Computed values

rhombohedral perovskite LaAlO3, interstitial Cu atom (Cu_{i}), at the energy minimum of the migration path
functional: DFT-HSE06
remark: rough, as the host's stress is far from linear; a rival form or path lies close; not checked against measurements
relaxation volume ΔV_rel of the +1 charge state, Fermi energy at the valence band edge: 15.0 Å^3
relaxation volume ΔV_rel of the +1 charge state, Fermi energy at the conduction band edge: 13.6 Å^3

TaN (P-6m2, #187), carbon atoms randomly occupying nitrogen lattice sites, 5.9 defects per 100 lattice sites, i.e. 12% of the N sublattice
functional: LDA on PBEsol geometries
Fermi-level DOS per atom: 0.31 states/(eV atom)

single gas-phase pair of neutral Na and Zn atoms, lowest-lying electronic state obtained
functional: scalar-relativistic r2SCAN
highest occupied one-electron energy level at an internuclear separation of 2.8 Å: -3.01 eV

initially bare (10-10)-oriented GaN after a surface uptake of 3.0 × 10¹⁴ HF/cm², 0.99 nm^2 surface supercell
functional: r2SCAN+rVV10
mean Bader charge of added H bonded to 1 N: 0.41 e
mean bonded H-N interatomic distance, added H attached to 1 N: 1.023 angstrom

amorphous oxide of In and Ga in the atomic ratio 1:1, O atom (bonded to 1 In and 2 Ga; 3.72 Å from the defect) at interstitial H (charge -1; as a hydroxyl; nearest metals Ga at 2.5 Å, In at 2.6 Å, Ga at 2.8 Å, In at 3.2 Å and In at 3.3 Å)
functional: LAK on r2SCAN geometries
remark: such values missed their lab check; a learned potential made the glass; metals trap two of the electrons, and in HSE06 such forms are almost never as stable as charge +1
¹⁷O NMR quadrupolar coupling parameter C_Q: 5.40 MHz

tetragonal (P42/nmc) ZrO2 with Y on 12.5% of the cation sites, Ti on 6.25% of the cation sites and compensating vacancies on 3.12% of the O sites, stress-free, one quasi-random Zr26Y4Ti2O62 cell
functional: DFT (LDA)
remark: the same calculation in r2SCAN+rVV10 missed its lab check; the polar phase is strongly distorted
ΔE relative to the polar Pca2_1 phase: -44.3 meV per formula unit

clean Cu(111) surface, RuO4 adsorbed on a full inhibitor layer of benzenethiol (bound by PhSH → C6H5S* + ½ H2; 5.4 per nm²), simulation cell cross-section 1.48 nm²
functional: rev-vdW-DF2//r2SCAN+rVV10
remark: not checked against measurements; the adsorbed precursor is ionized, so this holds only at about one per cell
molecular E_ads, negative for exothermic adsorption: -0.81 eV

amorphous Ga-Zn oxide (Ga:Zn = 2:1), Zn atom (bonded to 4 O; 3.85 Å from the defect) at an O vacancy holding one H (charge -1; as H on metal; the missing O was bonded to 2 Ga and 2 Zn; nearest metals Ga at 1.1 Å, Ga at 1.7 Å, Zn at 2.5 Å, Ga at 3.2 Å and Zn at 3.4 Å)
functional: DFT-r2SCAN
remark: not checked against measurements; a learned potential made the glass; metals trap two of the electrons, and in HSE06 such forms are almost never as stable as charge +1; includes a lasting rearrangement of the glass; without the cell's charged background, about 0.2 eV higher per unit of positive charge; with the core hole its sign may differ
Zn 1s binding energy shift in the initial-state approximation, relative to the Zn mean in the pristine film: 0.01 eV
initial-state chemical shift of the Zn 1s XPS binding energy from the same atom's defect-free value: 0.10 eV

amorphous InGaZnO4 with a low mass density of 5.24 g cm⁻³, O atom (bonded to 2 In, 1 Ga and 1 Zn; 3.71 Å from the defect) at interstitial H (charge +1; as a hydroxyl; nearest metals In at 2.6 Å, In at 2.6 Å, In at 2.9 Å, Ga at 3.1 Å and In at 3.1 Å)
functional: HSE06 on r2SCAN geometries
remark: such values missed their lab check; a learned potential made the glass
¹⁷O NMR quadrupolar coupling parameter C_Q: -2.05 MHz

Si4O5N2 on (001) silicon, Si dangling bond (backed by three Si, a centre of the Pb family) near the interface, 0.9 Å into the Si from interface 1, total charge 0, reaction: Si-H + HF → Si-F + H2
functional: DFT-HSE06
remark: one path at one site in one model; not checked against measurements
energy of the transition state relative to the final state: 1.96 eV

atomic Cl adsorbed on Si-terminated tetragonal MoSi2(112) precovered with 16.9 Si per nm², 1.24 nm² cell
functional: RPBE//rev-vdW-DF2
remark: the same calculation in rev-vdW-DF2 missed its lab check on clean surfaces; the surface itself rearranges; the layer rearranges into a lower form than its reference; the layer has a lower arrangement that the search missed
adsorption energy (negative values indicate binding): -3.54 eV
adsorption energy relative to that on the clean surface (positive = destabilized): -0.09 eV

aqueous binding of C2O4²⁻ to [Cd(H2O)7]²⁺ yielding [Cd(C2O4)(H2O)4] + 3 H2O, ligand, in any protonation state: oxalate
functional: ωB97M-V/SMD//B3LYP-D4 with 12 explicit outer waters plus a DLPNO-CCSD(T) correction found without them
remark: the same calculation in ωB97M-V/SMD missed its lab check; the method's mean absolute error on like measurements is 2.3 log units
log stability constant (log₁₀ K) at 25 °C: 8.1

bulk HfF4 (C2/c), etch reaction HfF4(s) + 4 HBr(g) → HfBr4(g) + 4 HF(g)
functional: rev-vdW-DF2//r2SCAN+rVV10
remark: only r2SCAN+rVV10 has a lab check's verdict
overall ΔE per removed atom: 2.85 eV

InF3(01-12), reaction In* + 3 F* + CH3OH(g) → In vacancy + InF2(OCH3)(g) + HF(g) at a top In atom (originally bonded to 6 F), 1.17 nm² cell
functional: ωB97M-V//r2SCAN+rVV10
remark: r2SCAN+rVV10 missed its lab check on which materials etch
overall ΔE per removed atom: 5.19 eV

amorphous In-Ga-Zn-O (In:Ga:Zn = 5:1:3), O atom (bonded to 1 In and 2 Ga; 3.40 Å from the defect) at interstitial H (charge -1; as a hydroxyl; nearest metals Zn at 2.5 Å, Zn at 2.6 Å, Zn at 2.6 Å, In at 2.9 Å and In at 2.9 Å)
functional: DFT-r2SCAN
remark: not checked against measurements; a learned potential made the glass; metals trap two of the electrons, and in HSE06 such forms are almost never as stable as charge +1; includes a lasting rearrangement of the glass; without the cell's charged background, about 0.2 eV higher per unit of positive charge; with the core hole its sign may differ
O 1s binding energy shift in the initial-state approximation, relative to the O mean in the pristine film: 0.07 eV
initial-state chemical shift of the O 1s XPS binding energy from the same atom's defect-free value: 0.03 eV

Si2N2O (Cmc21), Ge on Si's site, charge -1, spin 1/2, about C1 symmetry
functional: r2SCAN on HSE06 geometries
remark: this charge is never the stable one
N↑ − N↓ summed over all Ge atoms: 0.42 electrons
N↑ − N↓ summed over all N atoms: 0.30 electrons
N↑ − N↓ summed over all O atoms: 0.22 electrons
N↑ − N↓ summed over all Si atoms: 0.05 electrons

wurtzite GaN with Ca on 16.7% of the cation sites and Ge on 16.7% of the cation sites, stress-free, one quasi-random Ga32Ca8Ge8N48 cell, single domain
functional: DFT-r2SCAN
remark: not checked against measurements
e33: 0.77 C/m2
e31: -0.42 C/m2
e15: -0.29 C/m2
piezoelectric modulus e31,f of a laterally clamped film: -0.69 C/m2

amorphous SiO2 surface with a coverage of 4.1 OH/nm², etch step (*O)2SiF2 + HBr(g) → (*O)SiBrF2 + *OH (HBr breaking the Si-O back bond; once the site has reacted with 1 HF), reacting Si: initial d(Si-F) = 1.57, 1.58 Å, d(Si-O) = 1.60, 1.61 Å, 1.61 Å bond broken, 1.45 nm² supercell
functional: r2SCAN+rVV10
remark: one patch of a glass that a learned potential made; one site of one small amorphous model; the surface is metastable, as it has a lower form
length of the newly formed Si–Br bond in the product: 2.18 angstrom
length of the newly formed O–H bond in the product: 0.97 angstrom

skutterudite SrRu4Sb12, crystal structure from r2SCAN
functional: LAK + Boltzmann transport with a constant mean free path
remark: the same calculation in r2SCAN missed its lab check; may not be converged
295 K Hall concentration (unsigned, from the mean Hall coefficient): 0.604 ×10²² cm⁻³
Hall mobility per nanometre of carrier mean free path (T = 295 K): 1.87 cm² V⁻¹ s⁻¹

gas-phase reaction SiH3(CH2Ph) → SiH3 + CH2Ph
functional: ωB97M-V//PBE0-D3(BJ)
BDE at 298 K: 319.5 kJ mol⁻¹
ΔG (298 K, 1 bar): 271 kJ mol⁻¹
ΔG (500 K, 1 bar): 237 kJ mol⁻¹
ΔG (700 K, 1 bar): 202 kJ mol⁻¹

Ru(0001), with a quarter layer of O in hcp hollows (2×2), O atom (bonded to 2 O) of intact adsorbed O3, coverage 0.99 per nm²
functional: RPBE ΔSCF on r2SCAN+rVV10 geometries
remark: not checked against measurements; at best metastable, as a reacted form is lower
core-level O 1s binding-energy shift (relative to O bonded to 2 O in gaseous O3, after adding the adsorbate-free surface's work function): -9.77 eV

one Bi atom on free-standing monolayer 1H-WSe2 with two neighbouring Se vacancies in the upper face, at the transition state for passing through
functional: r2SCAN+rVV10
height relative to the layer mid-plane (negative below): -1.57 angstrom
Bi Bader charge: 0.55 e
Bi magnetic moment (Hirshfeld): 0.12 μB
net magnetic moment (spin): 1 μB
r_min(Bi–Se): 2.58 angstrom
r_min(Bi–W): 2.69 angstrom

OH-terminated amorphous HfO2 (6.7 OH nm⁻²), tricarbonyl(trimethylenemethane)ruthenium adsorbed on a full inhibitor layer of (dimethylamino)trimethylsilane (bound by SiMe3(NMe2) + H* → SiC3H9* + C2H7N; 2.5 per nm²), less one molecule per cell,, lateral cell area 1.19 nm², under 10 Pa of gas
functional: transition-state theory on HSE06-D3(BJ)//r2SCAN+rVV10
remark: not checked against measurements; one patch of a glass that a learned potential made; with estimated vibrations
log₁₀ of the equilibrium fractional surface coverage of the undissociated molecule at 250 °C, reactions excluded: -5.7

elementary step Mo(NH3)(OH)* → Mo(H2O)(NH2)* on β-Mo2N(001) with Mo/N termination
functional: harmonic transition-state theory on RPBE//rev-vdW-DF2
remark: only an estimate, as no saddle converged; further bonds break past the saddle
log10 of the forward rate constant in s⁻¹ at 200 °C: 2.8
log10 of the forward rate constant in s⁻¹ at 300 °C: 4.7
log10 of the forward rate constant in s⁻¹ at 400 °C: 6.0
log10 of the reverse rate constant in s⁻¹ at 300 °C: 7.7